Computed values

Compound & System & Theory & Remark & Result \\
\hline
the gas-phase reaction Ru(cyclo[CHCHCHCHN])(EtCp) + Si(NH2)4 → Ru(EtCp)(NH2) + Si(NH2)3(cyclo[NCHCHCHCH]) & second reactant: a molecular model of an amino group; surface modeled: silicon nitride & transition-state theory with Eckart tunneling on ωB97M-V//ωB97X-D3(BJ) & not checked against measurements; in ωB97M-V at 300 °C it's limited by the products' separation, so only an upper bound & log10(k_∞/cm³ molecule⁻¹ s⁻¹) at 100 °C -35.2; log10(k_∞/cm³ molecule⁻¹ s⁻¹) at 200 °C -29.4; log10(k_∞/cm³ molecule⁻¹ s⁻¹) at 300 °C -25.7; log10(k_∞/cm³ molecule⁻¹ s⁻¹) at 400 °C -23.5 \\
amorphous 1:2:1 indium-gallium-zinc oxide & O atom (bonded to 1 In, 1 Ga and 1 Zn; 3.38 Å from the defect) at an O vacancy holding one H (charge +1; as H on metal; the missing O was bonded to 1 In, 1 Ga and 1 Zn; nearest metals Ga at 1.8 Å, In at 2.1 Å, Zn at 2.5 Å, Ga at 2.8 Å and Zn at 3.4 Å) & r²SCAN & such values missed their lab check; a learned potential made the glass & C_Q(¹⁷O) 4.95 MHz; quadrupolar asymmetry 0.41 \\